Calculated properties

* Si(100)-(2×1) with H-Si-Si-H surface dimers, reaction Si-H* + MgCp2 → Si-Mg(C5H5)* + CpH (ligand exchange on a hydrogen-ended surface), 1.18 nm² surface cell: ωB97M-V//r²SCAN+rVV10 (remark: not checked against measurements) pre-reaction adsorption energy, negative when bound -0.60 eV, reaction energy ΔE, separated reactants → separated products 0.62 eV, energy of reaction from isolated reactants to adsorbed products, before any product desorbs 0.17 eV, desorption energy of the gas-phase product 0.46 eV